Calculated properties

* triclinic K2Cu3Se4O12 in P-1, #2: HSE calculated energy separation between the highest filled and lowest empty states 3.259 eV, largest on-site spin moment 0.784 Bohr magnetons
* trigonal Mg3Nb6O11 in P-3m1, #164, W_Nb, 1/12 substitution: HSE (remark: doubtful: a missing or small moment may come from starting with too little spin, or none) calculated energy separation between the highest filled and lowest empty states 0.000 eV
* trigonal Zn4STe3 in P3m1, #156, Sb_Te (site 2 of 3), 1/12 substitution: AM05 calculated energy separation between the highest filled and lowest empty states 0.000 eV
* In8PAs6Sb in Cm, neutral As vacancy (site 4 of 6), 32-atom cell: GGA-PBEsol calculated energy separation between the highest filled and lowest empty states 0.000 eV
* delta-TaNO, V_Ta^{0}, 30 atoms per supercell: GGA-PBEsol calculated energy separation between the highest filled and lowest empty states 0.218 eV
* CuBC4N4 in P-43m, Ga substituting for N, 1 in 16: LDA calculated energy separation between the highest filled and lowest empty states 1.190 eV
* Ti4Pt4Ge3Si in R3m, Ag substituting for Pt (site 4 of 4), 1 in 12: HSE calculated energy separation between the highest filled and lowest empty states 0.000 eV
* monoclinic PtTeCl2 in P21/m, #11, Sb_Pt, 1/8 substitution: HSE calculated energy separation between the highest filled and lowest empty states 0.770 eV, total magnetization of the cell 1 Bohr magnetons, largest on-site spin moment 0.206 Bohr magnetons
* tetragonal MgHfIr2 in P4/mmm, #123: HSE calculated energy separation between the highest filled and lowest empty states 0.000 eV
* rhombohedral scandium sesquisulfide in R-3, #148, Ti_Sc (site 1 of 3), 1/12 substitution: LDA calculated energy separation between the highest filled and lowest empty states 0.017 eV
* triclinic Cd3Hg2ZnSbSe5 in P1, #1, dopant pair: middle: optPBE-vdW calculated energy separation between the highest filled and lowest empty states 0.186 eV
* tetragonal CsRbMg2Bi2 in P4mm, #99, V_Bi^{0} (site 2 of 2), 48 atoms per supercell: GGA-PBEsol calculated energy separation between the highest filled and lowest empty states 0.000 eV
* monoclinic Ge7S2Se2Te3 in Cm, #8, Ge_Te^{0} (site 2 of 3), 56 atoms per supercell: LDA calculated energy separation between the highest filled and lowest empty states 0.000 eV
* C40 chromium disilicide in P6222, #180, Te_Si, 1/18 substitution: GW (G0W0 from r2SCAN) (remark: doubtful) calculated energy separation between the highest filled and lowest empty states 0.121 eV
* SrCaCu2As2 in P-3m1, Te substituting for As, 1 in 8: mBEEF calculated energy separation between the highest filled and lowest empty states 0.000 eV
* LaCrO4 in P21/c, Cl substituting for O (site 1 of 4), 1 in 16: HSE12 calculated energy separation between the highest filled and lowest empty states 2.732 eV, total magnetization of the cell 5 Bohr magnetons, largest on-site spin moment 1.635 Bohr magnetons
* MgCdSTe in I212121, As substituting for S, 1 in 8: DD-r2SCANH calculated energy separation between the highest filled and lowest empty states 1.335 eV, total magnetization of the cell 1 Bohr magnetons, largest on-site spin moment 0.455 Bohr magnetons
* xieite (iron(II) chromite): HSE calculated energy separation between the highest filled and lowest empty states 2.628 eV, largest on-site spin moment 3.564 Bohr magnetons
* calcium metagermanate perovskite in Pnma, #62, Sn_Ca, 1/8 substitution: HSE calculated energy separation between the highest filled and lowest empty states 1.862 eV
* SrGe2O5 in C2/c, Rb substituting for Sr, 1 in 4: DD-r2SCANH calculated energy separation between the highest filled and lowest empty states 3.663 eV, total magnetization of the cell 1 Bohr magnetons, largest on-site spin moment 0.806 Bohr magnetons
* BaCuO6I in P312, S substituting for O, 4.17% S: DD-r2SCANH calculated energy separation between the highest filled and lowest empty states 2.035 eV, total magnetization of the cell 6 Bohr magnetons, largest on-site spin moment 1.112 Bohr magnetons
* orthorhombic WMo3S2Te6 in Imm2, #44, Te_Mo^{0} (next to 6 Te), 24 atoms per supercell: r²SCAN calculated energy separation between the highest filled and lowest empty states 0.000 eV
* beta-gallium monosulfide, Ta_Ga, 1/16 substitution: HSE06+D3(BJ) calculated energy separation between the highest filled and lowest empty states 0.728 eV, total magnetization of the cell 2 Bohr magnetons, largest on-site spin moment 1.150 Bohr magnetons
* triclinic ZnGaAlSe3Te in P1, #1, Sb_Te, 1/5 substitution: r²SCAN calculated energy separation between the highest filled and lowest empty states 0.748 eV
* trigonal In2Al4N5As in P3m1, #156, Ga_In (site 1 of 2), 1/6 substitution: GGA-PBEsol calculated energy separation between the highest filled and lowest empty states 0.000 eV
* monoclinic CdZn3S2Se2 in Cm, #8, Au_Cd, 1/4 substitution: HSE (remark: doubtful: a missing or small moment may come from starting with too little spin, or none) calculated energy separation between the highest filled and lowest empty states 0.000 eV
* rhombohedral copper indium disulfide in R3m, #160, N_S (next to 1 Cu and 3 In), 1/14 substitution: r²SCAN calculated energy separation between the highest filled and lowest empty states 0.000 eV
* B-Ta2O5 in C2/c, Na substituting for Ta, 1 in 8: GGA-PBEsol calculated energy separation between the highest filled and lowest empty states 0.030 eV
* Sr4GeTeI2 in P2/m, neutral I-on-Te antisite, 32-atom cell: GGA-PBEsol calculated energy separation between the highest filled and lowest empty states 0.000 eV
* trigonal HfPt2S2Se4 in P3m1, #156, V_Se^{0} (site 3 of 4), 36 atoms per supercell: revM06 (remark: doubtful: the run may have ended in a false, metastable or unconverged electronic or spin state) calculated energy separation between the highest filled and lowest empty states 0.000 eV
* BaCuBi in P63/mmc, neutral Ba vacancy, 24-atom cell: HSE calculated energy separation between the highest filled and lowest empty states 0.000 eV
* orthorhombic MgVO3 in Cmcm, #63: HSE calculated energy separation between the highest filled and lowest empty states 4.044 eV, largest on-site spin moment 0.784 Bohr magnetons